Compound, Symmetry, Theory, Result, measured
monoclinic KTaSBr₄, #5, r2SCAN+rVV10 shifted to the HSE06 gap, refractive index extrapolated to infinite wavelength 2.16; electronic contribution to the dielectric constant 4.65; index of refraction at 589 nm 2.30; long-wavelength birefringence 0.152; double refraction for 589 nm light 0.184; Vd 10, -
monoclinic Rb₂AsHCl₆, #8, r2SCAN+rVV10 shifted to the HSE06 gap, refractive index extrapolated to infinite wavelength 1.86; electronic contribution to the dielectric constant 3.45; index of refraction at 589 nm 1.91; long-wavelength birefringence 0.101; double refraction for 589 nm light 0.111; Vd 22, -
rhombohedral CsYTe₂, #166, r2SCAN+rVV10 shifted to the HSE06 gap, refractive index extrapolated to infinite wavelength 2.45; electronic contribution to the dielectric constant 5.99; index of refraction at 589 nm 2.72; long-wavelength birefringence 0.097; double refraction for 589 nm light 0.179; direct optical absorption onset E_onset at 1 μm⁻¹ 2.86 eV, -
beta-NiB₄O₇, -, r2SCAN+U shifted to the HSE06 gap, refractive index extrapolated to infinite wavelength 1.74; electronic contribution to the dielectric constant 3.04; index of refraction at 589 nm 1.76; long-wavelength birefringence 0.024; double refraction for 589 nm light 0.025; Vd 85, -
trigonal Rb₃NpTi₂O₈, #164, r2SCAN shifted to the HSE06 gap, refractive index extrapolated to infinite wavelength 1.83; electronic contribution to the dielectric constant 3.35; index of refraction at 589 nm 1.87; long-wavelength birefringence 0.058; double refraction for 589 nm light 0.057; Vd 28, -
trigonal RuIrF₆, #149, r2SCAN shifted to the HSE06 gap, refractive index extrapolated to infinite wavelength 2.07; electronic contribution to the dielectric constant 4.28; index of refraction at 589 nm 2.25; long-wavelength birefringence 0.081; double refraction for 589 nm light 0.101; direct optical absorption onset E_onset at 1 μm⁻¹ 2.46 eV, -
orthorhombic RbLaTeBr₂, #63, r2SCAN+rVV10 shifted to the HSE06 gap, refractive index extrapolated to infinite wavelength 2.11; electronic contribution to the dielectric constant 4.47; index of refraction at 589 nm 2.22; long-wavelength birefringence 0.231; double refraction for 589 nm light 0.298; direct optical absorption onset E_onset at 1 μm⁻¹ 1.78 eV, -
cubic zinc chloroborate boracite, -, r2SCAN shifted to the HSE06 gap, refractive index extrapolated to infinite wavelength 1.74; electronic contribution to the dielectric constant 3.01; index of refraction at 589 nm 1.75; Vd 71; direct optical absorption onset E_onset at 1 μm⁻¹ 7.03 eV; calculated absorption onset relative to the band gap 0.21 eV, -
α-BeCl2, Ibam, r2SCAN+rVV10 shifted to the HSE06 gap, refractive index extrapolated to infinite wavelength 1.67; electronic contribution to the dielectric constant 2.79; index of refraction at 589 nm 1.69; long-wavelength birefringence 0.048; double refraction for 589 nm light 0.050; Vd 59, BeCl2 (phase not stated): refractive index 1.719 (293 K)
monoclinic BiCuGe₂S₆, #15, r2SCAN shifted to the HSE06 gap, refractive index extrapolated to infinite wavelength 2.85; electronic contribution to the dielectric constant 8.12; index of refraction at 589 nm 3.58; long-wavelength birefringence 0.108; double refraction for 589 nm light 0.287; direct optical absorption onset E_onset at 1 μm⁻¹ 2.08 eV, -
CsFeCrCl6, C2, r2SCAN+U+rVV10 shifted to the HSE06 gap, refractive index extrapolated to infinite wavelength 1.76; electronic contribution to the dielectric constant 3.11; index of refraction at 589 nm 1.81; long-wavelength birefringence 0.021; double refraction for 589 nm light 0.034; direct optical absorption onset E_onset at 1 μm⁻¹ 2.73 eV, -
orthorhombic RbMoO₃(IO₃) (rubidium molybdenyl iodate), #33, r2SCAN shifted to the HSE06 gap, refractive index extrapolated to infinite wavelength 2.02; electronic contribution to the dielectric constant 4.06; index of refraction at 589 nm 2.08; long-wavelength birefringence 0.093; double refraction for 589 nm light 0.099; Vd 20, -